First-principles data

According to the free ion's multiplets, YCeSb2 in R-3m has a theoretical free-ion effective moment per f ion at 300 K of 2.6 μ_B.

According to the free ion's multiplets, europium hafnate pyrochlore has a theoretical free-ion effective moment per f ion at 300 K of 3.1 μ_B.